* substitutional Zr at a site 2.1 Å below the Ru(0001) surface: r²SCAN+rVV10 on rescaled rev-vdW-DF2 geometries (remark: the same calculation in rev-vdW-DF2 missed its lab check on pure metals) energy to replace one ruthenium atom with zirconium using the elemental solids as reservoirs -0.77 eV, segregation energy ΔE_seg referenced to a like site 4.2 Å beneath the surface (negative values favour this site) -0.52 eV
* substitutional F at the Si site 0.6 Å below the Co/Si-terminated CoSi(100) surface, optimized geometry has F off its nominal site: rev-vdW-DF2 (remark: this method missed its lab check on pure metals; the clean slab may be magnetic; metastable, as the impurity lies lower away from the site) substitutional formation energy E_f (μ_F from gaseous HF minus 1/2 H2, μ_Si from bulk solid Si) 1.92 eV
* ferromagnetic Ni(100) slab with one Ru-for-Ni substitution 3.4 Å below the surface: rev-vdW-DF2 (remark: this method missed its lab check on pure metals) Ru_Ni defect formation energy (μ_Ru from solid Ru, μ_Ni from ferromagnetic bulk Ni) 0.53 eV, segregation energy ΔE_seg referenced to a like site 5.2 Å beneath the surface (negative values favour this site) 0.04 eV
* substitutional As at the Si site 5.0 Å below the Ni/Si-terminated NiSi(010) surface, indexed with b < a < c: BEEF-vdW on rescaled rev-vdW-DF2 geometries (remark: the same calculation in rev-vdW-DF2 missed its lab check on pure metals) ΔE_sub (As from AsH3(g) − 3/2 H2(g), Si to Si(s)) 0.02 eV
* substitutional Ni on one Si site 3.1 Å below the Si-terminated C54-TiSi2(111) surface, a < b < c setting: BEEF-vdW on rescaled rev-vdW-DF2 geometries (remark: the same calculation in rev-vdW-DF2 missed its lab check on pure metals; the clean surface is partly reconstructed; run without spin, though it may be magnetic) E_sub (Ni replacing Si, vs. solid Si and FM solid Ni) 0.40 eV, segregation energy ΔE_seg referenced to a like site 4.4 Å beneath the surface (negative values favour this site) -0.28 eV
* (110) face of tantalum with one molybdenum atom incorporated substitutionally in its first atomic layer: RPBE on rescaled rev-vdW-DF2 geometries (remark: the same calculation in rev-vdW-DF2 missed its lab check on pure metals) energy to replace one tantalum atom with molybdenum using the elemental solids as reservoirs -0.20 eV, segregation energy ΔE_seg referenced to a like site 4.6 Å beneath the surface (negative values favour this site) 0.17 eV
* (111) face of copper with one iodine atom incorporated substitutionally in its first atomic layer, optimized geometry has I off its nominal site: rev-vdW-DF2 (remark: this method missed its lab check on pure metals) substitutional formation energy E_f (μ_I from gaseous HI minus 1/2 H2, μ_Cu from bulk solid Cu) -1.21 eV, segregation energy ΔE_seg referenced to a like site 4.1 Å beneath the surface (negative values favour this site) -3.62 eV
* one antimony atom replacing titanium at a lattice site 1.3 Å below the terminating aluminum layer of the gamma-phase TiAl (110) surface, indexing convention: 4 atoms per unit cell: rev-vdW-DF2 (remark: this method missed its lab check on pure metals) ΔE_sub (Sb from SbH3(g) − 3/2 H2(g), Ti to Ti(s)) -1.49 eV, segregation energy ΔE_seg referenced to a like site 4.2 Å beneath the surface (negative values favour this site) -1.02 eV
* Sb_Rh substitutional defect in the outermost plane of the stepped Rh(211) facet: rev-vdW-DF2 (remark: this method missed its lab check on pure metals) ΔE_sub (Sb from SbH3(g) − 3/2 H2(g), Rh to Rh(s)) -4.15 eV, segregation energy ΔE_seg referenced to a like site 4.5 Å beneath the surface (negative values favour this site) -2.56 eV
* one phosphorus atom incorporated on the cobalt sublattice of CoSi2 at 0.7 Å below the silicon-terminated (111) face: RPBE on rescaled rev-vdW-DF2 geometries (remark: the same calculation in rev-vdW-DF2 missed its lab check on pure metals; the thin clean slab is slightly more stable with its upper planes slid) E_sub (P from PH3(g) − 3/2 H2(g), Co to FM bulk Co) 0.94 eV, segregation energy ΔE_seg referenced to a like site 3.8 Å beneath the surface (negative values favour this site) -0.71 eV
* ferromagnetic Co(0001) slab with one O-for-Co substitution 4.0 Å below the surface, optimized geometry has O off its nominal site: r²SCAN+rVV10 on rescaled rev-vdW-DF2 geometries (remark: the same calculation in rev-vdW-DF2 missed its lab check on pure metals) substitution energy E_sub with μ_O = E(H2O) − E(H2) in the gas phase and μ_Co from FM bulk Co 2.95 eV
* substitutional O at a top-layer Al site of the Al/Ir-terminated IrAl(110) surface, optimized geometry has O off its nominal site: r²SCAN+rVV10 on rescaled rev-vdW-DF2 geometries (remark: the same calculation in rev-vdW-DF2 missed its lab check on pure metals) formation energy of substitutional O on the Al site relative to H2O(g) − H2(g) and Al(s) 3.51 eV